r2SCAN+rVV10 run on InGaAs₂(001) [zincblende (100)] on an InP(100) substrate, lattice match 2 finished: ideal work of separation = 2.09 J m-2, shortest interatomic distance across the interface = 2.55 Å, interface dipole = -0.0850 eV
r2SCAN+rVV10 run on AlN(101̄0) on a rhombohedral Al₂O₃(011̄2) substrate finished: ideal work of separation = 1.53 J m-2, shortest interatomic distance across the interface = 1.84 Å, interface dipole = 0.0891 eV
r2SCAN+rVV10 run on Si(100) on an OsP₂(101) substrate finished: ideal work of separation = 2.72 J m-2, shortest interatomic distance across the interface = 2.19 Å, interface dipole = -0.132 eV
r2SCAN+rVV10 run on SrTe(100) on a 4H SiC(112̄0) substrate finished: ideal work of separation = 0.784 J m-2, shortest interatomic distance across the interface = 2.66 Å, interface dipole = -1.06 eV
r2SCAN+rVV10 run on CaBr₂(010) on a CsH(100) substrate finished: ideal work of separation = 0.293 J m-2, shortest interatomic distance across the interface = 2.28 Å, interface dipole = 2.39 eV
r2SCAN+rVV10 run on Pnma SrZnO2(001) on P63/mmc MoSe2(0001) finished: ideal work of separation = 0.551 J m-2, shortest interatomic distance across the interface = 2.99 Å, interface dipole = -0.260 eV
r2SCAN+rVV10 run on Fm-3m BaTe(100) on R-3m RbLaO2(0001) finished: ideal work of separation = 0.149 J m-2, shortest interatomic distance across the interface = 3.74 Å, interface dipole = 0.761 eV
r2SCAN+rVV10 run on In₂S₃(001) on a Ga₂AsP(001) [zincblende (100)] substrate finished: ideal work of separation = 1.50 J m-2, shortest interatomic distance across the interface = 2.28 Å, interface dipole = 1.03 eV
r2SCAN+rVV10 run on InSb(110) on a RbNdO₂(0001) substrate, lattice match 2 finished: ideal work of separation = 0.276 J m-2, shortest interatomic distance across the interface = 3.65 Å, interface dipole = 2.13 eV
r2SCAN+rVV10 run on InSe(0001) [P6₃/mmc] on an AlInAs₂(100) [zincblende (110)] substrate finished: ideal work of separation = 0.202 J m-2, shortest interatomic distance across the interface = 3.44 Å, interface dipole = -0.0211 eV
r2SCAN+rVV10 run on Fm-3m CaF2(110) on Cc Cu2GeSe3(010) finished: ideal work of separation = 0.628 J m-2, shortest interatomic distance across the interface = 1.89 Å, interface dipole = -2.09 eV
r2SCAN+rVV10 run on Zr₃GeO₈(001) on a MgI₂(0001) substrate finished: ideal work of separation = 0.257 J m-2, shortest interatomic distance across the interface = 3.41 Å